At the r²SCAN+rVV10 level, N₂ adsorbed on freestanding graphene (coverage 0.77 × 10¹⁴ cm⁻², molecular state) shows a net Bader charge on the adsorbate of -0.01 e and a work function change on adsorption of 0.01 eV.
According to r²SCAN+rVV10, SiMe4 adsorbed on hydroxylated monoclinic ZrO2(-111), with 4.5 bridging OH per nm² (coverage 0.75 × 10¹⁴ cm⁻², molecular state) has a net Bader charge on the adsorbate of 0.00 e and a vacuum level shift on adsorption of -0.13 eV.
At the rev-vdW-DF2 level, SiClN(CH₃)₂ adsorbed on Si-terminated IrSi(011) (axes b < a < c) shows a net Bader charge on the adsorbate of 0.43 e, a work function change on adsorption (one adsorbate per 1.57 nm²) of -0.53 eV and a highest harmonic wavenumber of the adsorbate of 3031 cm-1.
According to r²SCAN+rVV10, Mo(NMe2)4 adsorbed on TiN(111), with a full layer of O in the places of the next N, and H on one O in three (coverage 1.08 per nm², intact) (remark: an idealized termination; at best metastable, as a reacted form is lower in r2SCAN+rVV10) has a net Bader charge on the adsorbate of 0.17 e and a work function change on adsorption of -0.97 eV.
According to rev-vdW-DF2, CCHCHCC/β-Mo₂N(001) (mixed Mo/N termination) has a net Bader charge on the adsorbate of -1.85 e, a work function change on adsorption (one adsorbate per 1.08 nm²) of -0.03 eV and a highest harmonic wavenumber of the adsorbate of 3026 cm-1.
At the rev-vdW-DF2 level, Ru(101̄1) with adsorbed CH₂CHCHC shows a net Bader charge on the adsorbate of -0.80 e, a work function change on adsorption (one adsorbate per 0.93 nm²) of -0.67 eV and a highest harmonic wavenumber of the adsorbate of 3079 cm-1.
At the rev-vdW-DF2 level, SiBr2CH3 adsorbed on Mo(110) (remark: some starts fell apart, so it may be short-lived) shows a net Bader charge on the adsorbate of -0.65 e, a work function change on adsorption (one adsorbate per 1.12 nm²) of -0.55 eV and a highest harmonic wavenumber of the adsorbate of 2986 cm-1.
According to rev-vdW-DF2, C₂H₅ on the Al/Ni-terminated (110) surface of NiAl has a net Bader charge on the adsorbate of -0.62 e, a work function change on adsorption (one adsorbate per 0.94 nm²) of -0.09 eV and a highest harmonic wavenumber of the adsorbate of 2972 cm-1.
At the r²SCAN+rVV10 level, NMe3 adsorbed on Co(0001), with a full layer of H in fcc hollows (coverage 1.19 per nm², intact) (remark: at best metastable, as a reacted form is lower in r2SCAN+rVV10) shows a net Bader charge on the adsorbate of 0.06 e, a work function change on adsorption of -0.70 eV and a magnitude of the adsorbate's Hirshfeld spin moment of 0.03 μB.
At the r²SCAN+rVV10 level, ZnEt2 adsorbed on bare bixbyite Y2O3(111) (coverage 0.52 × 10¹⁴ cm⁻², molecular state) shows a net Bader charge on the adsorbate of -0.14 e and a vacuum level shift on adsorption of -0.08 eV.
According to rev-vdW-DF2, CH3NH adsorbed on Al/Co-terminated CoAl(110) has a net Bader charge on the adsorbate of -0.66 e, a work function change on adsorption (one adsorbate per 0.91 nm²) of -0.57 eV and a highest harmonic wavenumber of the adsorbate of 3333 cm-1.
At the r²SCAN+rVV10 level, (3-aminopropyl)triethoxysilane adsorbed on hydroxylated α-Al2O3(0001), with 15.3 bridging OH per nm² (coverage 0.73 per nm², intact) shows a net Bader charge on the adsorbate of 0.04 e and a vacuum level shift on adsorption of -0.53 eV.
At the rev-vdW-DF2 level, CH₃C(CH₂)NC* on Ni/Si-terminated NiSi(111) with Si* preadsorbed at 13.0 nm⁻² (in-plane cell area 1.16 nm²) (remark: the surface itself rearranges) shows a net Bader charge on the adsorbate of -2.46 e, a work function change on adsorption of -0.26 eV and a highest harmonic wavenumber of the adsorbate of 3047 cm-1.
At the r²SCAN+rVV10 level, Hf(NMe2)4 adsorbed on Ge(100)-(2×1), with one OH and one H on each dimer, and every OH on the same side of the row (coverage 0.78 × 10¹⁴ cm⁻², molecular state) (remark: at best metastable, as a reacted form is lower in r2SCAN+rVV10) shows a net Bader charge on the adsorbate of 0.04 e and a vacuum level shift on adsorption of 0.18 eV.
According to r²SCAN+rVV10, AlCl3 adsorbed on bare Ti(0001) (coverage 0.84 per nm², intact) (remark: may include a change of the slab's magnetic state; the slab's magnetism is unchecked; the slab's magnetism is probably much exaggerated; at best metastable, as a reacted form is lower in r2SCAN+rVV10; some Bader basins are ill defined) has a net Bader charge on the adsorbate of -1.36 e.
At the r²SCAN+rVV10 level, HCl adsorbed on the fluorinated m-HfO₂(1̄11) surface with a surface F density of 18.3 nm⁻² (coverage 0.76 × 10¹⁴ cm⁻², molecular state) (remark: the surface is metastable, as it has a lower form; a bond of the surface opens) shows a net Bader charge on the adsorbate of 0.05 e and a vacuum level shift on adsorption of 0.00 eV.